r2SCAN predicts that ordered Ge0.5Si2.5N4 (Pm) has a shortest bond length from Si to its first coordination sphere of 1.712 Å and a maximum first-shell Si–neighbour separation r_max of 1.754 Å.

PBE gives Ti2PtNiSi4 (Pm) a shortest bond length from Si to its first coordination sphere of 2.297 Å and a maximum first-shell Si–neighbour separation r_max of 2.900 Å.

PBE gives ordered Sn0.5Si0.5O2 (P2_1) a shortest bond length from Si to its first coordination sphere of 1.627 Å and a maximum first-shell Si–neighbour separation r_max of 1.641 Å.

PBE gives GeSi2N4 (Pm) a shortest bond length from Si to its first coordination sphere of 1.733 Å and a maximum first-shell Si–neighbour separation r_max of 1.780 Å.